First-principles data

According to DFT (r2SCAN), tetragonal AgBTe<sub>2</sub> [I-42d] has a mass density of 6.39 g/cm³, an energy relative to competing phases of 176 meV/atom and a cohesive energy per atom of 3.26 eV/atom.

At the DFT (r2SCAN) level, cubic MgHfIr<sub>2</sub> [Fm-3m] shows a mass density of 15.25 g/cm³, an energy relative to competing phases of -87 meV/atom, a cohesive energy per atom of 6.49 eV/atom and a DOS(E<sub>F</sub>) of 0.05 per eV per atom.

According to DFT (r2SCAN), cubic perovskite SrFeO3 [Pm-3m] has a mass density of 5.66 g/cm³, an energy relative to competing phases of -16 meV/atom, a cohesive energy per atom of 5.28 eV/atom and a DOS(E<sub>F</sub>) of 0.17 per eV per atom. When it is measured, the density is 5.488 g/cm³ (perovskite, from unit-cell volume).

According to r2SCAN+rVV10, orthorhombic Hf<sub>5</sub>Pb<sub>2</sub> [Cmcm] has a mass density of 13.64 g/cm³, an energy relative to competing phases of 25 meV/atom, a cohesive energy per atom of 5.80 eV/atom and a DOS(E<sub>F</sub>) of 0.55 per eV per atom.

According to DFT (r2SCAN), monoclinic Ag<sub>3</sub>Al<sub>5</sub> [Cm] has a mass density of 5.83 g/cm³, an energy relative to competing phases of 11 meV/atom, a cohesive energy per atom of 3.34 eV/atom and a DOS(E<sub>F</sub>) of 0.22 per eV per atom.

At the DFT (r2SCAN) level, Dy2CoGa6 [Fm-3m] shows a mass density of 8.45 g/cm³, an energy relative to competing phases of 25 meV/atom and a DOS(E<sub>F</sub>) of 0.25 per eV per atom.

According to DFT (r2SCAN), trigonal Sc<sub>3</sub>SiTe<sub>2</sub> [P-3m1] has a mass density of 4.82 g/cm³, an energy relative to competing phases of 42 meV/atom, a cohesive energy per atom of 4.71 eV/atom and a DOS(E<sub>F</sub>) of 0.40 per eV per atom.

According to r2SCAN+rVV10, In2MoO6 [P42/mnm] has a mass density of 6.37 g/cm³, an energy relative to competing phases of 47 meV/atom and a cohesive energy per atom of 5.10 eV/atom.

At the r2SCAN+rVV10 level, monoclinic gallium(III) sulfide [Cc] shows a mass density of 3.65 g/cm³, an energy relative to competing phases of -36 meV/atom and a cohesive energy per atom of 3.87 eV/atom. As measured, it has a density of 3.77 g/cm³ (monoclinic, wurtzite superstructure) and a cohesive energy of 3.92 eV per atom (heats of formation).

According to r2SCAN+rVV10, Cd4TeSe3 [P-43m] has a mass density of 5.66 g/cm³, an energy relative to competing phases of 11 meV/atom and a cohesive energy per atom of 2.65 eV/atom.

At the DFT (r2SCAN) level, tetragonal BaS<sub>3</sub> (barium trisulfide) [P-42<sub>1</sub>m] shows a mass density of 3.85 g/cm³, an energy relative to competing phases of -27 meV/atom and a cohesive energy per atom of 3.99 eV/atom. Experiment gives BaS3 (P-421m) a density of 3.94 g/cm³.

At the r2SCAN+D4 level, monoclinic Sb<sub>4</sub>O<sub>5</sub>I<sub>2</sub> [P2<sub>1</sub>/c] shows a mass density of 5.47 g/cm³ and an energy relative to competing phases of 6 meV/atom.

At the r2SCAN+rVV10 level, 1T-tin disulfide shows a mass density of 4.39 g/cm³, an energy relative to competing phases of -86 meV/atom and a cohesive energy per atom of 3.73 eV/atom. When it is measured, the density is 4.5 g/cm³ (berndtite, synthetic) and the cohesive energy is 3.49 eV per atom (heats of formation).

At the r2SCAN+rVV10 level, PrB3O6 [C2/c] shows a mass density of 4.38 g/cm³ and an energy relative to competing phases of 10 meV/atom.

At the DFT (r2SCAN) level, Ba3MgIr2O9 [P63/mmc] shows a mass density of 7.86 g/cm³, an energy relative to competing phases of 6 meV/atom, a cohesive energy per atom of 5.32 eV/atom and a DOS(E<sub>F</sub>) of 0.18 per eV per atom.

According to DFT (r2SCAN), rhombohedral Bi<sub>2</sub>MgSnO<sub>6</sub> [R3] has a mass density of 8.17 g/cm³, an energy relative to competing phases of 31 meV/atom and a cohesive energy per atom of 4.44 eV/atom.

According to r2SCAN+rVV10, monoclinic lanthanum niobate has a mass density of 5.94 g/cm³, an energy relative to competing phases of -84 meV/atom and a cohesive energy per atom of 7.20 eV/atom. Experimentally, it has a density of 5.906 g/cm³ (monoclinic, powder, X-ray density, XRD unit cell).

At the DFT (r2SCAN) level, hexagonal Nb<sub>3</sub>AsTe<sub>3</sub> [P6<sub>3</sub>/m] shows a mass density of 7.16 g/cm³, an energy relative to competing phases of -13 meV/atom, a cohesive energy per atom of 4.78 eV/atom and a DOS(E<sub>F</sub>) of 0.35 per eV per atom.

According to DFT (r2SCAN), tetragonal Zr<sub>3</sub>TiZn<sub>4</sub> [P4/mmm] has a mass density of 6.89 g/cm³, an energy relative to competing phases of 14 meV/atom, a cohesive energy per atom of 3.75 eV/atom and a DOS(E<sub>F</sub>) of 0.19 per eV per atom.

At the r2SCAN+U level, Cu2Ti3V(PO4)6 [P1] shows a mass density of 3.33 g/cm³, an energy relative to competing phases of 11 meV/atom and a DOS(E<sub>F</sub>) of 0.23 per eV per atom.

At the r2SCAN+rVV10 level, RbAg2Te2 [P21/m] shows a mass density of 6.48 g/cm³, an energy relative to competing phases of 27 meV/atom, a cohesive energy per atom of 2.92 eV/atom and a DOS(E<sub>F</sub>) of 0.15 per eV per atom.

At the DFT (r2SCAN) level, tetragonal Cu<sub>2</sub>GaBS<sub>4</sub> [I-4] shows a mass density of 4.29 g/cm³, an energy relative to competing phases of 9 meV/atom and a cohesive energy per atom of 4.13 eV/atom.

According to DFT (r2SCAN), tetragonal Tc<sub>2</sub>Al [I4/mmm] has a mass density of 8.87 g/cm³, an energy relative to competing phases of -110 meV/atom and a DOS(E<sub>F</sub>) of 0.57 per eV per atom. Experiment gives it a density of 8.895 g/cm³ (X-ray).

According to DFT (r2SCAN), Li3Ir [Fm-3m] has a mass density of 6.80 g/cm³, an energy relative to competing phases of 271 meV/atom, a cohesive energy per atom of 2.89 eV/atom and a DOS(E<sub>F</sub>) of 0.16 per eV per atom.

At the DFT (r2SCAN) level, triclinic Na<sub>2</sub>NbF<sub>7</sub> (sodium heptafluoroniobate) [P-1] (no spin) shows a mass density of 3.49 g/cm³ and a cohesive energy per atom of 4.77 eV/atom.

At the DFT (r2SCAN) level, Mo2Si [Fddd] shows a mass density of 8.44 g/cm³, an energy relative to competing phases of 42 meV/atom, a cohesive energy per atom of 5.64 eV/atom and a DOS(E<sub>F</sub>) of 0.52 per eV per atom.

According to r2SCAN+rVV10, Th5As4Te [C2/m] has a mass density of 9.51 g/cm³, an energy relative to competing phases of 10 meV/atom, a cohesive energy per atom of 6.18 eV/atom and a DOS(E<sub>F</sub>) of 0.64 per eV per atom.

At the r2SCAN+rVV10 level, tetragonal BeCdSn<sub>2</sub>As<sub>4</sub> [I-42m] shows a mass density of 5.53 g/cm³, an energy relative to competing phases of 10 meV/atom and a cohesive energy per atom of 3.26 eV/atom.

According to r2SCAN+rVV10, tetragonal LaNbSi [P4/nmm] has a mass density of 6.23 g/cm³, an energy relative to competing phases of 33 meV/atom, a cohesive energy per atom of 5.89 eV/atom and a DOS(E<sub>F</sub>) of 0.51 per eV per atom.

At the DFT (r2SCAN) level, orthorhombic CaPdCu [Imma] shows a mass density of 6.57 g/cm³, a cohesive energy per atom of 3.85 eV/atom and a DOS(E<sub>F</sub>) of 0.288 per eV per atom.

According to r2SCAN+rVV10, orthorhombic AgMgInSe<sub>3</sub> [C222<sub>1</sub>] has a mass density of 4.96 g/cm³, an energy relative to competing phases of 13 meV/atom and a cohesive energy per atom of 3.43 eV/atom.

According to DFT (r2SCAN), tetragonal KPd<sub>6</sub>Se<sub>2</sub> [P4/mmm] has a mass density of 8.10 g/cm³, an energy relative to competing phases of 41 meV/atom, a cohesive energy per atom of 3.75 eV/atom and a DOS(E<sub>F</sub>) of 0.89 per eV per atom.